Calculated properties

HfF4 adsorbed on β-Si3N4(0001) with 6.0 NH2 and 6.0 NH per nm², coverage 0.67 per nm², intact; rev-vdW-DF2//r2SCAN+rVV10 (remark: not checked against measurements); adsorption energy E_ads (negative = exothermic) -1.32 eV
atomic H adsorbed on Ru(0001), with a quarter layer of O in hcp hollows (2×2), coverage of 0.99 nm⁻²; RPBE (remark: not checked against measurements); adsorption energy E_ads (negative = exothermic) -2.50 eV; adsorption energy with respect to 1/2 H2(g) -0.21 eV
SiCl4 adsorbed on hydroxylated monoclinic HfO2(001) with 7.6 × 10¹⁴ bridging OH per cm², molecular adsorption, coverage 0.95 nm⁻²; r2SCAN+rVV10 (remark: not checked against measurements); adsorption energy E_ads (negative = exothermic) -1.70 eV
AlMe3 adsorbed on bare tetragonal W2N(001), of the β-Mo2N type, molecular adsorption, coverage 0.68 nm⁻²; r2SCAN+rVV10 (remark: this method missed its lab check; counts from the monomer, though the vapour can be largely dimers; the surface is metastable, as it has a lower form); adsorption energy E_ads (negative = exothermic) -3.10 eV
MoO2Cl2 adsorbate on Si(111) with a complete Si–CH3 termination layer, molecular adsorption, coverage 0.87 nm⁻²; HSE06-D3//r2SCAN+rVV10 (remark: not checked against measurements; the gap nearly closes, so it's sensitive to the cell and method); adsorption energy E_ads (negative = exothermic) -0.42 eV
CH2F2 on a distorted clean cubic TaN(100) surface, molecular adsorption, coverage 0.65 nm⁻²; r2SCAN+rVV10 (remark: this method missed its lab check; the thin slab distorts; the surface is metastable, as it has a lower form); adsorption energy E_ads (negative = exothermic) -0.62 eV
HfCl4/Si0.5Ge0.5(100) adsorption system, clean p(2×2) substrate with buckled dimers, molecular adsorption, coverage 0.82 nm⁻²; RPA+rSE@PBEsol//r2SCAN+rVV10 (remark: not checked against measurements; one random arrangement of the alloy); adsorption energy E_ads (negative = exothermic) -1.64 eV
MeCN adsorbed on α-cristobalite SiO2(101) with 4.9 single silanols per nm², molecular adsorption, coverage 0.61 nm⁻²; ωB97M-V//r2SCAN+rVV10 (remark: the same calculation in r2SCAN+rVV10 missed its lab check); adsorption energy E_ads (negative = exothermic) -0.68 eV
MoF3 adsorbed on Mo(321); r2SCAN+rVV10//rev-vdW-DF2 (remark: the same calculation in rev-vdW-DF2 missed its lab check; some starts fell apart, so it may be short-lived); E_ads (negative if bound) -5.27 eV; formation energy relative to Mo(s), HF(g) and H2(g) -4.13 eV
Al(CH3)2Cl adsorbed on Al/Sc-terminated Al3Sc(111); r2SCAN+rVV10//rev-vdW-DF2 (remark: the same calculation in rev-vdW-DF2 missed its lab check; some starts fell apart, so it may be short-lived); E_ads (negative if bound) -1.50 eV; reaction energy to form it from solid aluminum and gaseous CH4, HCl and H2 -1.28 eV
H2 adsorbed on Al/Rh-terminated RhAl(110); optB88-vdW//rev-vdW-DF2 (remark: the same calculation in rev-vdW-DF2 missed its lab check); E_ads (negative if bound) -0.41 eV
InMe3 adsorbed on bare α-Al2O3(0001), molecular adsorption, coverage 0.73 nm⁻²; RPA@PBEsol//r2SCAN+rVV10 (remark: not checked against measurements; at best metastable, as a reacted form is lower in r2SCAN+rVV10); adsorption energy E_ads (negative = exothermic) -0.79 eV
dicobalt hexacarbonyl tert-butylacetylene adsorbed on TiN(111), with a full layer of NH in the places of the next N, molecular adsorption, coverage 0.68 nm⁻²; vdW-DF2 (remark: not checked against measurements; an idealized termination); adsorption energy E_ads (negative = exothermic) -1.10 eV
atomic O adsorbed on fluorinated wurtzite ZnO(10-10), with 11.9 F per nm², coverage 0.75 per nm²; ωB97M-V//r2SCAN+rVV10 (remark: not checked against measurements; the surface is metastable, as it has a lower form; a bond of the surface opens); adsorption energy E_ads (negative = exothermic) -2.00 eV; adsorption energy with respect to 1/2 O2(g) 0.67 eV
H2Se adsorbed on hydroxylated monoclinic ZrO2(-111) with 4.5 × 10¹⁴ bridging OH per cm², molecular adsorption, coverage 0.75 nm⁻²; rev-vdW-DF2//r2SCAN+rVV10 (remark: not checked against measurements; at best metastable, as a reacted form is lower in r2SCAN+rVV10); adsorption energy E_ads (negative = exothermic) -0.59 eV
adsorbed MoF6 on Si-terminated Mo3Si(110); rev-vdW-DF2 (remark: this method missed its lab check); E_ads (negative if bound) -1.98 eV; formation energy relative to Mo(s), HF(g) and H2(g) -3.41 eV
SiI3N(CH3)2 adsorbed on Si-terminated ZrSi2(021) (axes c < a < b); RPBE//rev-vdW-DF2 (remark: the same calculation in rev-vdW-DF2 missed its lab check; some starts fell apart, so it may be short-lived); E_ads (negative if bound) 0.51 eV; formation energy relative to CH4(g), NH3(g), SiH4(g), HI(g) and H2(g) 0.73 eV
pyrrole adsorbed on bare anatase TiO2(101), molecular adsorption, coverage 0.86 nm⁻²; RPBE-D3//r2SCAN+rVV10; adsorption energy E_ads (negative = exothermic) -0.76 eV